First-principles data

When B₂AsSb [R3m] (uniaxial strain ε = -1% along [0001]) is calculated with MACE-MPA-0+D3(BJ) (machine-learned potential), the energy relative to the unstrained structure is 0.950 meV atom⁻¹ and the uniaxial stress (tension positive) is -1.922 GPa.
We ran GFN1-xTB (tight binding) on Pb5CdTe6 [C2/m] (-1% uniaxial strain along [100]) and found that its energy relative to the unstrained structure is 0.397 meV atom⁻¹ and its uniaxial stress (tension positive) is -0.451 GPa.
When Ti₄NbN₅ [C2/m] (uniaxial strain ε = -2% along [100]) is calculated with GFN1-xTB (tight binding), the energy relative to the unstrained structure is 3.286 meV atom⁻¹ and the uniaxial stress (tension positive) is -6.146 GPa.
We ran PET-OMat-S (machine-learned potential) on HfVMn [Imma] (uniaxial strain ε = -2% along [001]) and found that its energy relative to the unstrained structure is 2.255 meV atom⁻¹ and its uniaxial stress (tension positive) is -2.339 GPa.
We ran GGA-PBEsol on K4PbI6 [Pbam] (+3% uniaxial strain along [001]) and found that its energy relative to the unstrained structure is 2.134 meV atom⁻¹ and its uniaxial stress (tension positive) is 0.568 GPa.
We ran GFN1-xTB (tight binding) on B3 AlAs (-3% uniaxial deformation along [111], cell otherwise fixed) and found that its energy relative to the unstrained structure is 7.367 meV atom⁻¹ and its uniaxial stress (tension positive) is -3.703 GPa.
When HfTiRu2O8 [P2/m] (+1.2% uniaxial strain along [100]) is calculated with GGA-PBE, the energy relative to the unstrained structure is 0.563 meV atom⁻¹ and the uniaxial stress (tension positive) is 1.375 GPa.
We ran DFT-LDA on a two-dimensional (2D) nanosheet of HfSSe (under an in-plane biaxial strain of +2.4%) and found that its energy relative to the unstrained structure is 11.70 meV atom⁻¹ and its average in-plane stress (tensile positive) is 2.093 N/m.
We ran MACE-MPA-0 (machine-learned potential) on a sheet of MoReS4 (+0.75% biaxial strain in its plane) and found that its energy relative to the unstrained structure is 2.126 meV atom⁻¹ and its average in-plane stress (tensile positive) is 1.482 N/m.
When marcasite-type OsSb₂ (uniaxial strain ε = +2% along [100]) is calculated with DFT-LDA, the energy relative to the unstrained structure is 5.519 meV atom⁻¹ and the uniaxial stress (tension positive) is 4.430 GPa.
When a two-dimensional (2D) nanosheet of InGaSeTe (under an in-plane biaxial strain of -1.2%) is calculated with PET-MAD-S 1.6 (machine-learned potential), the energy relative to the unstrained structure is 2.236 meV atom⁻¹ and the average in-plane stress (tensile positive) is -0.867 N/m.
When alpha-LiBO₂ (-2.25% uniaxial deformation along [001], cell otherwise fixed) is calculated with GGA-PBEsol, the energy relative to the unstrained structure is 1.349 meV atom⁻¹ and the uniaxial stress (tension positive) is -1.483 GPa.
When Si₅Ge₃ [P-43m] (-1% isotropic strain within the (110) plane) is calculated with PET-OMat-S (machine-learned potential), the energy relative to the unstrained structure is 2.305 meV atom⁻¹ and the average in-plane stress (tensile positive) is -1.760 GPa.
When SrFe₂P₄O₁₄ [P-1] (+3% isotropic strain within the (001) plane) is calculated with MACE-MPA-0 (machine-learned potential) (remark: not the ground state), the energy relative to the unstrained structure is 10.25 meV atom⁻¹ and the average in-plane stress (tensile positive) is 4.227 GPa.
When Cd3Zn5S5Se3 [Cm] (-0.8% uniaxial strain along [010]) is calculated with SevenNet-0 (machine-learned potential), the energy relative to the unstrained structure is 0.267 meV atom⁻¹ and the uniaxial stress (tension positive) is -0.453 GPa.
When rutile SnO₂ [P4₂/mnm] (-1% isotropic strain within the (001) plane) is calculated with MACE-MPA-0+D3(BJ) (machine-learned potential), the energy relative to the unstrained structure is 2.167 meV atom⁻¹ and the average in-plane stress (tensile positive) is -2.860 GPa.
We ran GGA-PBEsol on wurtzite GaP (+5.4% shear, axes [0001] and [11-20]) and found that its energy relative to the unstrained structure is 7.770 meV atom⁻¹ and its τ_shear is 2.288 GPa.
We ran SevenNet-0 (machine-learned potential) on rock-salt SrTe [Fm-3m] (+1.5% isotropic strain within the (001) plane) and found that its energy relative to the unstrained structure is 3.236 meV atom⁻¹ and its average in-plane stress (tensile positive) is 0.875 GPa.
When Hf3CN2 [P21/m] (+1% biaxial strain in the (001) plane) is calculated with PET-OMAD-S (machine-learned potential), the energy relative to the unstrained structure is 3.421 meV atom⁻¹ and the average in-plane stress (tensile positive) is 4.585 GPa.
We ran PET-OMat-S+D3(BJ) (machine-learned potential) on CuAu-ordered Ga2AsP [P-4m2] (-4.5% biaxial strain in the (001) plane) and found that its energy relative to the unstrained structure is 36.02 meV atom⁻¹ and its average in-plane stress (tensile positive) is -6.352 GPa.
We ran GGA-PBE on Mg4HfSiO8 [C2/m] (+2% uniaxial strain along [010], other dimensions held) and found that its energy relative to the unstrained structure is 2.850 meV atom⁻¹ and its uniaxial stress (tension positive) is 4.494 GPa.
When LaYAl₂O₆ [I-42m] (uniaxial strain ε = -1.6% along [100]) is calculated with SevenNet-0 (machine-learned potential), the energy relative to the unstrained structure is 2.166 meV atom⁻¹ and the uniaxial stress (tension positive) is -4.078 GPa.
When In₂GaAl₂N₅ [R3m] (-2.4% isotropic strain within the (0001) plane) is calculated with GGA-PBEsol, the energy relative to the unstrained structure is 16.90 meV atom⁻¹ and the average in-plane stress (tensile positive) is -9.120 GPa.
We ran PBE+D3(BJ) on demicheleite-(Cl) (BiSCl) [Pnma] (+1.5% uniaxial strain along [001]) and found that its energy relative to the unstrained structure is 0.165 meV atom⁻¹ and its uniaxial stress (tension positive) is 0.175 GPa.